First-principles data

Formula	Symmetry	Theory	Result	experimental value
Ba2PdWO6	Fm-3m	r2SCAN	density 7.78 g/cm³; energy of cohesion 5.73 eV atom⁻¹	-
LaMgPd	P-62m	r2SCAN	density 6.21 g/cm³; energy of cohesion 3.91 eV atom⁻¹; electronic density of states at the Fermi level N(E_F) 0.72 per eV per atom	-
MgBe4SiP2	R-3m	r2SCAN	density 2.30 g/cm³; formation energy ΔE_cp relative to the most competing phases 105 meV per atom; energy of cohesion 3.80 eV atom⁻¹	-
TiRhAs	P-62m	r²SCAN+rVV10	density 8.39 g/cm³; formation energy ΔE_cp relative to the most competing phases 77 meV per atom; energy of cohesion 5.53 eV atom⁻¹; electronic density of states at the Fermi level N(E_F) 0.43 per eV per atom	-
NO2	Cmc21	r²SCAN+D4	density 1.92 g/cm³; formation energy ΔE_cp relative to the most competing phases 85 meV per atom	NO2 (solid, Im-3): density 1.979 g/cm³ (78 K)
MgNi5O6	C2/m	r²SCAN+U	density 6.25 g/cm³; formation energy ΔE_cp relative to the most competing phases 0 meV per atom	-
MgCoGe	P4/nmm	r2SCAN	density 5.69 g/cm³; formation energy ΔE_cp relative to the most competing phases -1 meV per atom; energy of cohesion 3.65 eV atom⁻¹; electronic density of states at the Fermi level N(E_F) 0.43 per eV per atom	-
RbCoMn3O8	Cm	r²SCAN+rVV10	density 5.41 g/cm³; energy of cohesion 5.00 eV atom⁻¹	-
BrF5	I4	r²SCAN+rVV10	density 3.51 g/cm³; formation energy ΔE_cp relative to the most competing phases 10 meV per atom; energy of cohesion 2.01 eV atom⁻¹	BrF5 (solid): density 3.09 g/cm³
chalcopyrite AgInSe2	I-42d	r²SCAN+rVV10	density 5.72 g/cm³; formation energy ΔE_cp relative to the most competing phases -24 meV per atom; energy of cohesion 3.30 eV atom⁻¹	density 5.81 g/cm³ (chalcopyrite, X-ray), cohesive energy 3.122 eV per atom (mass spectrometry)
AgCuInGaSe4	I-4	r²SCAN+rVV10	density 5.73 g/cm³; formation energy ΔE_cp relative to the most competing phases 4 meV per atom; energy of cohesion 3.50 eV atom⁻¹	-
RbHgCl3	Pm-3m	r²SCAN+rVV10	density 4.51 g/cm³; energy of cohesion 2.53 eV atom⁻¹; electronic density of states at the Fermi level N(E_F) 0.038 per eV per atom	-
NaCaNi2F7	Imma	r²SCAN+U	density 3.85 g/cm³; formation energy ΔE_cp relative to the most competing phases 13 meV per atom	-
MnOs3	P-6m2	r2SCAN	density 18.59 g/cm³; energy of cohesion 6.91 eV atom⁻¹; electronic density of states at the Fermi level N(E_F) 0.44 per eV per atom	-
BaCdSi	P-6m2	r2SCAN	density 5.13 g/cm³; formation energy ΔE_cp relative to the most competing phases 19 meV per atom; energy of cohesion 3.01 eV atom⁻¹; electronic density of states at the Fermi level N(E_F) 0.27 per eV per atom	-
ScTi3O6	R3	r2SCAN	density 4.38 g/cm³; formation energy ΔE_cp relative to the most competing phases 47 meV per atom; energy of cohesion 6.80 eV atom⁻¹; electronic density of states at the Fermi level N(E_F) 0.23 per eV per atom	-
TaN2	I4/mcm	r2SCAN	density 12.81 g/cm³; formation energy ΔE_cp relative to the most competing phases 619 meV per atom; energy of cohesion 6.36 eV atom⁻¹; electronic density of states at the Fermi level N(E_F) 0.21 per eV per atom	-
CaPtZn4Si2	P4/mmm	r2SCAN	density 6.52 g/cm³; formation energy ΔE_cp relative to the most competing phases 97 meV per atom; energy of cohesion 3.25 eV atom⁻¹; electronic density of states at the Fermi level N(E_F) 0.26 per eV per atom	-
Heusler LiNi2Ge	Fm-3m	PBE	density 7.13 g/cm³; energy of cohesion 4.07 eV atom⁻¹; electronic density of states at the Fermi level N(E_F) 0.62 per eV per atom	-
LiHgVO4	Cmcm	r2SCAN	density 5.84 g/cm³; formation energy ΔE_cp relative to the most competing phases 24 meV per atom; energy of cohesion 4.49 eV atom⁻¹	-
ZrV2O7	P63/mmc	r2SCAN	density 2.55 g/cm³; formation energy ΔE_cp relative to the most competing phases -41 meV per atom; energy of cohesion 6.38 eV atom⁻¹	ZrV2O7 (cubic, Pa-3): density 3.0223 g/cm³ (ceramic, 300 K, XRD Rietveld refinement)
YNb2V2Fe8	P6/mmm	r2SCAN	density 7.39 g/cm³; energy of cohesion 4.92 eV atom⁻¹; electronic density of states at the Fermi level N(E_F) 0.766 per eV per atom	-
W3ReC3	P3m1	r²SCAN+rVV10	density 16.68 g/cm³; formation energy ΔE_cp relative to the most competing phases 35 meV per atom; energy of cohesion 8.19 eV atom⁻¹; electronic density of states at the Fermi level N(E_F) 0.22 per eV per atom	-
chalcopyrite AgGaSe2	-	r²SCAN+rVV10	density 5.69 g/cm³; formation energy ΔE_cp relative to the most competing phases -28 meV per atom; energy of cohesion 3.42 eV atom⁻¹	density 5.84 g/cm³ (chalcopyrite, X-ray), cohesive energy 3.651 eV per atom (mass spectrometry)